Calculated properties

AlBr3* → AlBr2* + Br* on the Al-terminated Al3Ti(110) surface | harmonic transition-state theory on r2SCAN+rVV10//rev-vdW-DF2 (remark: the same calculation in rev-vdW-DF2 missed its lab check on barriers) | log10 of the forward rate constant in s⁻¹ at 200 °C: 11.3 | log10 of the forward rate constant in s⁻¹ at 300 °C: 11.5 | log10 of the forward rate constant in s⁻¹ at 400 °C: 11.7 | common logarithm of the rate constant of the back reaction in s⁻¹ per site, at 300 °C and unit coverages: 11.8 | log10 of the reactive uptake coefficient per gas-surface collision at T = 300 °C: 0.0
bare (110)-oriented molybdenum surface, C atom (bonded to 2 C and N, and to Mo of the surface; C-C 1.41 to 1.45 Å, C-N 1.43 Å, C-surface Mo 2.47 Å) of intact adsorbed benzotriazole, adsorption density 0.89 nm⁻² | PBEsol ΔSCF on r2SCAN+rVV10 geometries (remark: its lab check passed, but had no case like this) | C 1s BE (vs. EF, one-point calibration to experiment): 285.85 eV
monoclinic ZrO2 (P21/c), Mg on Zr's site next to a vacancy of O, in its lowest form at each charge | DD-r2SCAN (remark: the supercell may bias an open shell's anisotropy; a doubtful electronic state; not checked against measurements) | formation energy shift per percent of tensile biaxial (001) strain, q = -1, at EF = EV: 0 meV/% | strain sensitivity of the charged-state formation energy at the VBM, q = -1, uniaxial tensile stress along [100], signed per unit tensile strain: -55 meV/%
the bcc Mo(110) / Al3-terminated C15 Al2Ca(111) junction, listed from the bottom up, matched at 12:3 surface cells, strained by up to 2.6%, close-packed rows parallel | r2SCAN + Landauer transport (remark: this method missed its lab check on sharp joins of pure metals; an idealized interface) | area-normalized resistance: 1.96 fΩ m² | mean probability of electron backscattering into the lower Mo for incidence from that side: 73.2 % | mean electron reflection probability for incidence from the upper Al2Ca: 48.0 % | G/A (Landauer): 0.3086 ×10¹⁵ S/m²
clean TiSi2(001) with the C54 structure, inhibitor layer of (dimethylamino)trimethylsilane (bound by SiMe3(NMe2) → SiC3H9* + C2H6N*), 1.57 nm² periodic slab, molecular surface concentration 0.6 nm⁻² | r2SCAN+rVV10 (remark: the slab has a lower form) | θ_vdW: 0.35 | largest pinhole diameter: 7.8 Å | mean top-atom height of the adsorbed molecules above the surface: 4.3 Å
polar orthorhombic ZrO2 (space group 29) with cation-site Ba at 3.12% and compensating O vacancies on 1.56% of the O sublattice, (111) film, +3% biaxial strain, Zr31BaO63 SQS cell, homogeneous polarization switching with polar and spacer layers interchanged | DFT (LDA) (remark: the same calculation in r2SCAN+rVV10 missed its lab check; real films switch at far lower fields) | Ec,int from the path's maximum slope, forward direction: 6.9 MV/cm | intrinsic switching field from the maximum slope of the energy path, backward: 4.1 MV/cm
diamond cubic Si (Fd-3m), Te on Si's site, with the pure elements as reservoirs | DFT-HSE06 (remark: not checked against measurements) | defect formation energy E^f for a mid-gap Fermi level: 1.73 eV | energetically most favorable charge state, Fermi level halfway between VBM and CBM: 2 e | E_form at the VBM (q = +2): 0.59 eV | E_form at the VBM (q = +1): 1.26 eV | E_form at the VBM (q = 0): 2.21 eV
zinc-blende InP (F-43m), Cu migration by the interstitial mechanism, path: the lowest for long-range travel, charge +1 | DD-r2SCAN (remark: the same calculation in r2SCAN missed its lab check) | activation volume for migration (positive when the barrier increases with pressure): -1.2 Å^3 | strain derivative of the migration barrier for biaxial strain in the (001) plane (tensile positive): 5 meV/% | minimum strain derivative of the migration barrier over orientations, uniaxial stress along [110] (tensile strain positive): -12 meV/% | (∂Em/∂ε)_max over orientations, uniaxial stress along [110], tension positive: 16 meV/%
low-density a-InGaZnO4 (ρ = 4.75 g/cm³), Zn atom (with a share of the trapped electrons; neighbours O at 1.96, 2.05 and 2.05 Å; nearest metal In at 2.70 Å; 3.64 Å from the defect) at interstitial H (charge -1; as a hydroxyl; nearest metals Zn at 2.5 Å, In at 2.9 Å, Ga at 3.3 Å, Ga at 3.4 Å and Zn at 3.6 Å) | HSE06 ΔSCF on r2SCAN geometries (remark: not checked against measurements; a learned potential made the glass; it may ionize in a larger cell; metals trap two of the electrons, and in HSE06 such forms are almost never as stable as charge +1; without the cell's charged background, about 0.2 eV higher per unit of positive charge) | Zn 2p core-level binding energy shift relative to the Zn average in the defect-free film: -0.33 eV
gas-phase dissociation AlMe2(OSiH3) → AlMe(OSiH3) + CH3 | CCSD(T)//ωB97X-D3(BJ) (remark: not checked against measurements) | dissociation energy at 0 K: 3.53 eV
amorphous In-Ga-Zn oxide (In:Ga:Zn = 1:3:2), In atom (neighbours O at 2.11, 2.12, 2.17, 2.20, 2.23 and 2.48 Å; nearest metal Ga at 3.01 Å; 5.54 Å from the defect) at an O vacancy (charge +1; the missing O was bonded to 2 Ga and 1 Zn; nearest metals Ga at 1.7 Å, Zn at 2.9 Å, Ga at 3.0 Å, Ga at 3.1 Å and Ga at 3.3 Å) | HSE06 on r2SCAN geometries (remark: a learned potential made the glass; this form is never the stable one in HSE06) | s-channel spin population in the atom's projector augmented-wave sphere: 0.002 electrons | p-electron spin moment of the atom within its PAW sphere: 0.001 electrons | spin-up minus spin-down d occupation in the atom's PAW sphere: 0.001 electrons
aqueous species GaF2(H2O)4⁺, octahedrally coordinated, singlet spin state | B3LYP-D4/C-PCM with no outer waters | Ga–F bond distance: 1.836 Å | shortest Ga–Ow bond distance: 2.052 Å | longest Ga–O(aqua) distance: 2.061 Å
interstitial Rh in a-SiN:H with 20 at.% H, averaged over cells with only the lowest-energy site of each counted | PBEsol on r2SCAN geometries (remark: not checked against measurements; the glass is a bond-switching model) | E(+/-) - E_VBM: 1.66 eV
bare W(110) vs. amorphous Si3N4 (4.3 nm⁻² NH2, 4.3 nm⁻² NH), initial uptake of Hf(NO3)4 after the inhibitor acetic acid (100 Pa; a layer with a one-molecule gap in each cell wherever it stays), precursor supplied at 10 Pa | transition-state theory on r2SCAN+rVV10 (no better than guessing on published processes) (remark: this method missed its lab check on sticking probabilities; first steps on ideal surfaces, not a film's selectivity; one patch of a glass that a learned potential made; the limits are for a further step that takes 1 s or no time; the slab has a lower form; this approach missed its lab check on selectivity; uptake on W(110) is rough) | minimum log10 ratio of the uptake rate on W(110) to that on Si3N4 at 150 °C: 0.0 | upper limit of log10 of the uptake rate on W(110) over that on Si3N4 at 150 °C: 5.7
atomic F adsorbed on Rh(211) | RPBE//rev-vdW-DF2 (remark: the same calculation in rev-vdW-DF2 missed its lab check on binding energies) | harmonic-oscillator adsorption free energy at 10 Pa, 200 °C: -2.85 eV | harmonic-oscillator adsorption free energy at 10 Pa, 300 °C: -2.65 eV | harmonic-oscillator adsorption free energy at 10 Pa, 400 °C: -2.44 eV
H at the Σ3 (112)[1-10] symmetric tilt grain boundary in fcc Al, one solute atom per 0.78 nm² | RPBE (remark: the same calculation in r2SCAN missed its lab check) | E_seg at the most stable segregation site, relative to an interstitial site in bulk Al (negative if bound): -0.26 eV
aqueous-phase scission of the germanium–oxygen bond in Ge(OH)F2-OGe(OH)3 (a molecular model for GeO2) by the F⁻ ion, 3 additional explicit H₂O, etchant at 1 mol L⁻¹, associative reaction path | ωB97M-V/SMD//B3LYP-D4 (remark: this method missed its lab check; in ωB97M-V/SMD it lies below a neighboring minimum, so is no barrier from that side) | G_rel of the 1st TS (forming Ge–F bond, 25 °C, zero at separated reactants): 4.5 kJ/mol
anatase TiO2 (I41/amd, no. 141), (F_O–V_Ti) defect complex, most favourable atomic arrangement for each defect charge | DFT-r2SCAN (remark: not checked against measurements) | lowest principal value of the defect elastic dipole, q = -3, Fermi energy at the valence-band maximum (expansion positive): -3.6 eV | median eigenvalue of Pij for q = -3 and EF = Ev (positive = lattice expansion): 11.2 eV | highest elastic dipole principal value for the defect with charge -3, Fermi level at the top of the valence band (expansion positive): 11.9 eV
amorphous Al2O3 with 7.2 OH per 100 Å² of surface, reaction SiMe(NMe2)3 → SiMe(NMe2)2* + NMe2* (SiMe(NMe2)3 = tris(dimethylamino)(methyl)silane), cell footprint 1.11 nm² | ωB97M-V//r2SCAN+rVV10 (remark: not checked against measurements; one patch of a glass that a learned potential made; other bonds change too; the slab has a lower form) | adsorbed-product state energy with respect to the isolated reactants: -1.31 eV
OH⁻-induced splitting of GaCl2(H2O)-PH2 (GaP model cluster) at its Ga–P bond under aqueous conditions, reactants plus 3 explicit H2O, etchant conc. 1 M, hydrolysis route | ωB97M-V/C-PCM//B3LYP-D4 (remark: this method missed its lab check; the change with temperature is unreliable; the metal has fewer neighbors than in many solids, so may react far more easily than its film; the metal may hold too few waters; ωB97M-V's barriers on metals are below measured ones) | lg(k/s⁻¹) per bond from Eyring theory at 80 °C and c(etchant) = 1 mol/L: -2.9
reaction Rh(CH2CHCH2)(CO)2(g) + SiH4(g) → Rh(SiH3)(CO)2(g) + CH3CHCH2(g) | transition-state theory with Eckart tunneling on CCSD(T)//ωB97X-D3(BJ) (remark: not checked against measurements; its basis overbinds saddles with such heavy atoms, so the barrier is probably too low) | base-10 logarithm of the limiting high-pressure rate constant k∞ in cm³ molecule⁻¹ s⁻¹ at 100 °C: -20.1 | base-10 logarithm of the limiting high-pressure rate constant k∞ in cm³ molecule⁻¹ s⁻¹ at 200 °C: -18.6 | base-10 logarithm of the limiting high-pressure rate constant k∞ in cm³ molecule⁻¹ s⁻¹ at 300 °C: -17.6 | base-10 logarithm of the limiting high-pressure rate constant k∞ in cm³ molecule⁻¹ s⁻¹ at 400 °C: -16.9
amorphous In-Zn-O with In:Zn = 5:1, In atom (bonded to 5 O; to 4 O without the defect; 3.90 Å from the defect) at an O vacancy holding one H (charge +1; as H on metal; the missing O was bonded to 4 In; nearest metals In at 2.0 Å, In at 2.2 Å, In at 2.8 Å, In at 3.0 Å and In at 3.6 Å) | LAK on r2SCAN geometries (remark: such values missed their lab check, which had only other elements; a learned potential made the glass) | ¹¹⁵In quadrupolar coupling constant C_Q: 118 MHz
wurtzite AlN alloyed with Zn and Ta at 16.7% and 8.33% of the cation sites, respectively, σ = 0, Al36Zn8Ta4N48 SQS (one configuration), homogeneous P reversal, wurtzite → h-BN-like → inverted wurtzite | r2SCAN+rVV10 | mean anion displacement between the two polarization states, relative to the cations: 1.194 Å | effective charge of an anion over its travel: -2.99 e
the reaction Al(CH3CH(CH2)CH3)(EtCp)* → Al(CH3CH(CH2)CH3)* + (EtCp)* on Al/Ni-terminated NiAl(110) | harmonic transition-state theory on r2SCAN+rVV10//rev-vdW-DF2 (remark: the same calculation in rev-vdW-DF2 missed its lab check on barriers) | log10 of the forward rate constant in s⁻¹ at 200 °C: 9.8 | log10 of the forward rate constant in s⁻¹ at 300 °C: 10.2 | log10 of the forward rate constant in s⁻¹ at 400 °C: 10.5 | common logarithm of the rate constant of the back reaction in s⁻¹ per site, at 300 °C and unit coverages: 8.4